Task: estimate the HSE06 result for Hg_In in a sheet of InSbSe3 (1-in-4 replacement).
Answer: calculated widest gap in the density of states around EF 0.784 eV and calculated energy of the lowest unoccupied state relative to the highest occupied state 0.000 eV

Q: What does LDA give for Cd_Zn in Zn3Ga5 (R-3m) (1-in-12 replacement)?
A: The N(E) within ~0.4 eV of EF is 0.379 states/eV per atom.

Task: estimate the PET-OMat-S (machine-learned potential) result for Er2RuAu3Sn2 (P-4m2).
Answer: formation energy -0.51 eV/atom

Q: What does HSE06 give for Ta2VW3(110) surface (P4/mmm) (thickness t = 6.7 Å)?
A: The electron work function is 4.96 eV.

Task: estimate the HSEsol result for Nb4Co4SiGe3 (P-43m) (remark: doubtful).
Answer: hole conductivity effective mass (directional harmonic mean) 0.576 mₑ

Q: What does PET-OMAD-S (machine-learned potential) give for Ag2HgGeS3Te (Cm) (remark: without LO-TO splitting)?
A: The maximum zone-center phonon frequency (no LO-TO splitting) is 360 cm⁻¹.

Task: estimate the PET-OMat-S (machine-learned potential) result for BaTlAs (P3m1).
Answer: lowest ω_opt(Γ) (< 0 if imaginary) 75.39 cm⁻¹

Q: What does HSE03 give for the (111) surface of PdTl2Cl6 (Fm-3m) (11.2 Å film)?
A: The calculated Eg^dir is 2.263 eV.

Q: What does r2SCAN give for Zn substituting for B (site 1 of 2) in InAl3B2As6 (P1) (1 in 8)?
A: The length of lattice vector a is 3.867 Å, the b-axis lattice constant is 6.705 Å, the unit cell dimension c is 10.45 Å, the mean distance between the dopant and its 4 nearest neighbours is 2.527 Å and the relative change in volume per atom is 1.109 %.

Task: estimate the r2SCAN+SOC result for the (110) surface of HfIrSn (F-43m) (6.7 Å film) (remark: doubtful: it includes the strain energy of another functional's geometry).
Answer: surface energy 1.76 J/m²

Q: What does PET-OMat-S (machine-learned potential) give for Mg5La4Y (P4/mmm)?
A: The GH is 16.08 GPa, the modulus of elasticity (Hill average) is 41.62 GPa, the c11 is 39.87 GPa, the c12 is 31.31 GPa, the c13 is 29.91 GPa and the c33 is 41.94 GPa.

Q: What does PBEsol give for Ca2Ir2Al3(100) surface (C2/m) (thickness t = 9.4 Å)?
A: The electron work function is 3.46 eV.

Task: estimate the HSE06+D3(BJ) result for Bi_S (next to 3 Ga) in Ga7AlSe6S2 (P3m1) (1-in-6 replacement).
Answer: calculated widest gap in the density of states around EF 1.153 eV and calculated energy of the lowest unoccupied state relative to the highest occupied state 0.000 eV

Q: What does r2SCAN give for Bi_Nb (next to 5 Au and 9 Nb) in Nb3Au2 (I4/mmm) (1-in-15 replacement)?
A: The N(E) within ~0.4 eV of EF is 0.634 states/eV per atom.

Q: What does PET-OMAD-S (machine-learned potential) give for neutral V_S (site 1 of 5) in ordered PbS0.9Se0.1 (C2/m) (40-atom host supercell, chemical potentials taken from the elemental phases)?
A: The formation energy E_f is 2.04 eV.

Task: estimate the HSEsol result for the (100) surface of SrCu2AsSb (P4/nmm) (6.6 Å film).
Answer: electron work function 4.24 eV

Task: estimate the HISS result for a (100) thin film of Pt2ZnGa2 (thickness t ≈ 14 Å (ordered-cell indices), Sn substitution at the outermost Ga sites).
Answer: N(E) within ~0.2 eV of EF 0.213 states/eV per atom

Task: estimate the WC result for YAgSi(100) surface (Pnma) (thickness t = 14.1 Å).
Answer: N(E) within ~0.2 eV of EF 0.352 states/eV per atom

Q: What does MS-B86bl give for RuPt3(110) surface (P4/mmm) (thickness t = 9.7 Å)?
A: The electron work function is 5.40 eV.

Q: What does LDA give for SrTiF6(11-20) surface (R-3m) (thickness t = 7.2 Å)?
A: The CBM depth below vacuum is 4.73 eV.

Task: estimate the HSE06 result for BaPdCl4 (Pbcn).
Answer: calculated E_gap 3.11 eV

Q: What does HSE06 give for F_O in LaOH (F-43m) (1-in-8 replacement) (remark: doubtful)?
A: The total spin magnetic moment of the cell is 0.250 Bohr magnetons and the highest spin magnetic moment among all atomic sites is 0.006 Bohr magnetons.

Task: estimate the HISS result for Sr11LuO24 (Amm2) (remark: doubtful).
Answer: calculated widest gap in the density of states around EF 3.995 eV

Task: estimate the r2SCAN+D3(BJ)-ATM result for Hf_K in KNbO3 (Pm) (1-in-6 replacement).
Answer: energy of substitution 0.38 eV